Crystal	Space group	Theory	Unit cell dimension a [Å]	Lattice parameter b [Å]	c [Å]	Angle β between the conventional lattice vectors a and c [deg]
ZnNi$_4$O$_7$	C2/c, monoclinic	PBE+U	12.82	9.493	5.160	109.5